Simulation summary

hexagonal-diamond Ge in P63/mmc, (10-11) surface, 10.7 Å film, hydrogen-capped | PW91 | γ (relative to bulk and molecular H₂) 0.386 J/m^2